First-principles data

SevenNet-l3i5+D3(BJ) (machine-learned potential) gives N₂OScTa [P4mm, No. 99] a lowest ω_opt(Γ) (< 0 if imaginary) of 83.00 cm-1.
r²SCAN+D3(BJ) gives Bi2SbGaSe6 [R3m] a density ρ of 6.750 g/cm^3, a ⟨d_NN⟩ of 2.787 Å, a lattice constant a of 4.003 Å, a unit-cell parameter c of 57.60 Å and a first-shell ⟨d⟩ at the Se site of 2.862 Å.
PBEsol gives Ni₇Pd₅ [Cmmm, No. 65] a v_L (polycrystal) of 5.432 km/s, a transverse sound velocity v_t of the polycrystalline aggregate of 2.671 km/s and a Debye temperature (elastic) of 386.9 K.
OFR2 predicts that Fe₃GeO₄ [I4̄2m, No. 121] (pressurized to 1.5 GPa) (remark: not the ground state) has a theoretical band gap E_g of 0.0 eV.
PBEsol predicts that CuNi₂ [P2/m, No. 10] has a theoretical band gap E_g of 0.0 eV.
HSE06 predicts that BaHfO₆Pb₂ [F4̄3m, No. 216] has a strong-absorption onset (α = 10 μm⁻¹) of 4.819 eV, a R(589 nm) of 14.10 %, an index of refraction at 589 nm of 2.203, an imaginary part of the refractive index at 589 nm of 0.000, an index of refraction at 193 nm of 1.980 and an imaginary part of the refractive index at 193 nm of 0.943.
PBEsol gives CdSnSTe [P1] a density ρ of 6.477 g/cm^3, a ⟨d_NN⟩ of 2.821 Å, a lattice constant a of 8.226 Å, a unit-cell edge length b of 8.227 Å and a unit-cell parameter c of 8.249 Å.
PBEsol predicts that BiNa₂S₂ScSe₂ [P2/m, No. 10] (+1.5% (001) biaxial strain, out-of-plane dimension fixed) has a strong-absorption onset (α = 10 μm⁻¹) of 2.262 eV, a R(589 nm) of 35.39 %, an index of refraction at 589 nm of 3.929, an imaginary part of the refractive index at 589 nm of 0.164, an index of refraction at 193 nm of 1.126 and an imaginary part of the refractive index at 193 nm of 1.317.
PBE+U gives NaNiO₂Rb [C2/m, No. 12] a net magnetization of 0.0 μ_B/atom.
RPA@r²SCAN predicts that LaP₂ [Fm3̄m, No. 225] has a ΔH_f of -0.2 eV/atom.
B3LYP predicts that C₇H₅Br₂NO₂ [P1̄, No. 2] (pressurized to 3 GPa) has a theoretical direct band gap of 4.126 eV.
HSE06 predicts that Cs₃O₂PS₂ [Imm2, No. 44] has a theoretical direct band gap of 4.252 eV.